Calculated properties

silver vanadium phosphorus oxide (C2/m, No. 12), holes in the valence band
functional: HSE06 + spin-orbit coupling
remark: The holes are so heavy that they may hop rather than move in bands, which the calculation assumes
S (300 K, doping 1e+18 cm⁻³): 711 μV K⁻¹
S (300 K, doping 1e+19 cm⁻³): 513 μV K⁻¹
S (300 K, doping 1e+20 cm⁻³): 319 μV K⁻¹
S (300 K, doping 1e+21 cm⁻³): 144 μV K⁻¹

ordered CaZr0.5Ti0.5SiO5 (P-1, No. 2), holes in the valence band
functional: HSE06 + spin-orbit coupling
S (300 K, doping 1e+18 cm⁻³): 683 μV K⁻¹
S (300 K, doping 1e+19 cm⁻³): 485 μV K⁻¹
S (300 K, doping 1e+20 cm⁻³): 290 μV K⁻¹
S (300 K, doping 1e+21 cm⁻³): 124 μV K⁻¹

ordered AgTe0.5Se0.5 (Cm, No. 8), holes in the valence band
functional: HSE06 + spin-orbit coupling
S (300 K, doping 1e+18 cm⁻³): -11 μV K⁻¹
S (300 K, doping 1e+19 cm⁻³): -11 μV K⁻¹
S (300 K, doping 1e+20 cm⁻³): -12 μV K⁻¹
S (300 K, doping 1e+21 cm⁻³): 9 μV K⁻¹

SrCaSn2Te4 (P2/m), holes
functional: r2SCAN + spin-orbit coupling
S (300 K, doping 1e+18 cm⁻³): 322 μV K⁻¹
S (300 K, doping 1e+19 cm⁻³): 148 μV K⁻¹
S (300 K, doping 1e+20 cm⁻³): 62 μV K⁻¹
S (300 K, doping 1e+21 cm⁻³): 36 μV K⁻¹

BaSr3Ge2 (Pmc21), electrons
functional: HSE06 + spin-orbit coupling
S (300 K, doping 1e+18 cm⁻³): -311 μV K⁻¹
S (300 K, doping 1e+19 cm⁻³): -138 μV K⁻¹
S (300 K, doping 1e+20 cm⁻³): -42 μV K⁻¹

RbAu(SO4)2 (P-1, No. 2), holes in the valence band
functional: r2SCAN + spin-orbit coupling
S (300 K, doping 1e+18 cm⁻³): 675 μV K⁻¹
S (300 K, doping 1e+19 cm⁻³): 477 μV K⁻¹
S (300 K, doping 1e+20 cm⁻³): 283 μV K⁻¹
S (300 K, doping 1e+21 cm⁻³): 110 μV K⁻¹

SrAl2H2 (P-3m1, No. 164), electrons as charge carriers
functional: HSE06 + spin-orbit coupling
S (300 K, doping 1e+18 cm⁻³): -25 μV K⁻¹
S (300 K, doping 1e+19 cm⁻³): -26 μV K⁻¹
S (300 K, doping 1e+20 cm⁻³): -34 μV K⁻¹
S (300 K, doping 1e+21 cm⁻³): -22 μV K⁻¹

Ge3Te2Se (Pmmn, No. 59), holes in the valence band
functional: r2SCAN + spin-orbit coupling
remark: The undoped crystal's own electrons and holes change the coefficient by 10 μV/K or more up to 10¹⁹ per cm³ at 600 K and up to 10²⁰ at 900 K, and the second set's often at heavier doping and lower temperature too. Those values hang on the gap, and on giving electrons and holes the same relaxation time. r2SCAN usually makes a gap too narrow. HSE06 gives these bands a gap of 0.45 eV
S (300 K, doping 1e+18 cm⁻³): 363 μV K⁻¹
S (300 K, doping 1e+19 cm⁻³): 185 μV K⁻¹
S (300 K, doping 1e+20 cm⁻³): 70 μV K⁻¹
S (300 K, doping 1e+21 cm⁻³): 37 μV K⁻¹

praseodymium niobate (C2/c, No. 15), holes in the valence band
functional: DFT-HSE06
S (300 K, doping 1e+18 cm⁻³): 665 μV K⁻¹
S (300 K, doping 1e+19 cm⁻³): 468 μV K⁻¹
S (300 K, doping 1e+20 cm⁻³): 275 μV K⁻¹
S (300 K, doping 1e+21 cm⁻³): 107 μV K⁻¹

Ba2Ca2As2O (I4/mmm), electrons
functional: r2SCAN + spin-orbit coupling
remark: The undoped crystal's own electrons and holes change the coefficient by 10 μV/K or more up to 10¹⁸ per cm³ at 900 K, and the second set's often at heavier doping and lower temperature too. Those values hang on the gap, and on giving electrons and holes the same relaxation time. r2SCAN usually makes a gap too narrow. HSE06 gives these bands a gap of 0.97 eV
S (300 K, doping 1e+18 cm⁻³): -350 μV K⁻¹
S (300 K, doping 1e+19 cm⁻³): -167 μV K⁻¹
S (300 K, doping 1e+20 cm⁻³): -52 μV K⁻¹

MgInAlF6 (P312, No. 149), holes in the valence band
functional: HSE06 + spin-orbit coupling
S (300 K, doping 1e+18 cm⁻³): 619 μV K⁻¹
S (300 K, doping 1e+19 cm⁻³): 422 μV K⁻¹
S (300 K, doping 1e+20 cm⁻³): 231 μV K⁻¹
S (300 K, doping 1e+21 cm⁻³): 85 μV K⁻¹

SrMg2P2 (P-3m1, No. 164), holes in the valence band
functional: HSE06 + spin-orbit coupling
S (300 K, doping 1e+18 cm⁻³): 543 μV K⁻¹
S (300 K, doping 1e+19 cm⁻³): 348 μV K⁻¹
S (300 K, doping 1e+20 cm⁻³): 175 μV K⁻¹
S (300 K, doping 1e+21 cm⁻³): 55 μV K⁻¹